DFT results

ZnMnGe in P4/nmm, No. 129, cell parameters taken from MgMnGe
functional: DFT (r2SCAN)
density of states within about 0.2 eV of the Fermi level: 0.484 states/eV per atom
spin polarisation near the Fermi level: -32.47 %
largest spin moment on one atom: 3.709 μB

Li7Au2 in P-31m, No. 162
functional: DFT (r2SCAN)
volume: 16.9 Å³/atom

Cr3Rh4 in I4/mmm, No. 139
functional: DFT (r2SCAN)
calculated band gap: 0.00 eV

BaMn3O4 in Cmmm
functional: OFR2
magnetic moment: 1.38 μB/atom

MnFeZn4 in Immm, No. 71, [100]–[001] shear strain: +2.25%
functional: DFT (PBEsol)
density of states within about 0.2 eV of the Fermi level: 0.559 states/eV per atom
spin polarisation near the Fermi level: -43.07 %
largest spin moment on one atom: 3.175 μB
energy relative to the unstrained cell: 1.324 meV/atom
shear stress: 1.417 GPa

FeCoIn in P6_3/mmc, No. 194
functional: DFT (r2SCAN)
formation energy: 0.22 eV/atom

ordered Hg0.5Zn0.5Te in P6_3mc, No. 186
functional: DFT (PBEsol)
remark: without LO-TO splitting
highest zone-center phonon: 187 cm-1

Li2Lu2Pd2PbSi in R3m, No. 160
functional: mTASK
electron effective mass: 0.34 m_e

AlB2N2P in P3m1, No. 156
functional: BLYP
formation energy: -0.61 eV/atom

ScZrCoSi2 in C2/m, No. 12
functional: AM05
density of states within about 0.2 eV of the Fermi level: 0.574 states/eV per atom

Y6Ga3O2 in I4/mmm
functional: SevenNet-l3i5 (machine-learned potential)
shear modulus (Hill average): 24.89 GPa
Young's modulus (Hill average): 67.23 GPa
elastic constant C11: 146.5 GPa
elastic constant C12: 79.16 GPa
elastic constant C13: 44.68 GPa
elastic constant C33: 85.78 GPa

K2Pd in P6/mmm, No. 191
functional: DFT (r2SCAN)
formation energy: 0.23 eV/atom

C11H24Cl6Al2Te2 in P-1, No. 2
functional: DFT-LDA
calculated smallest direct gap: 4.133 eV

BiTaSe4 in C2/m, No. 12, cell parameters taken from BiTaS4
functional: r²SCAN+D3(BJ)
remark: doubtful: the result may have an error that comes from the set-up or the analysis
mean distance from the Se site to its first shell of neighbours: 2.638 Å

Ag5Cu2 in I4/mmm, No. 139
functional: DFT (PBEsol)
elastic constant C33: 144.4 GPa
elastic constant C44: 63.69 GPa
Poisson's ratio (Hill average): 0.370
longitudinal speed of sound in a polycrystal: 4.135 km/s
transverse speed of sound in a polycrystal: 1.877 km/s
elastic Debye temperature: 254.6 K

MgBi2Te4 in R-3m
functional: r²SCAN+D3(BJ)
hole mass (harmonic mean over directions): 0.345 m_e
shear modulus (Hill average): 19.49 GPa
Young's modulus (Hill average): 48.80 GPa
elastic constant C11: 72.18 GPa
elastic constant C12: 22.92 GPa

ZnSnBi2 in Pmmn, No. 59, uniaxial strain ∥ [001]: +2%
functional: DFT (PBEsol)
density of states within about 0.2 eV of the Fermi level: 0.468 states/eV per atom
energy relative to the unstrained cell: 0.910 meV/atom
uniaxial stress, positive in tension: 0.489 GPa

Ta2SnO6 in C2/c, +2% uniaxial strain along [010]
functional: hybrid DFT (HSE06)
calculated band gap: 3.15 eV

SnS in P21/m, -2% biaxial strain in the (001) plane
functional: r²SCAN+rVV10
energy relative to the unstrained cell: 5.565 meV/atom
mean in-plane stress, positive in tension: -1.837 GPa

wurtz-stannite MgCu2SiS4, ε_biax = -1% in the (001) plane
functional: hybrid DFT (HSE06)
longest distance from Mg to its first shell of neighbours: 2.460 Å

ordered In0.75Ga0.25Te in Pmmm, No. 47
functional: DFT (r2SCAN)
volume: 29.2 Å³/atom

Li2ZnGeS2Se2 in Fmm2, No. 42
functional: DFT (r2SCAN)
volume: 21.3 Å³/atom

InGa3Tl4Se8 in P3m1
functional: rev-vdW-DF2
volume: 28.6 Å³/atom

Y6ScInN8 in P2/m, No. 10
functional: WC
calculated band gap: 0.43 eV